[vdW-DF2] NMe3 adsorbed on bare Rh(111), coverage 1.01 per nm², intact: min. d(N–Rh), adsorbate N to surface Rh = 2.36 angstrom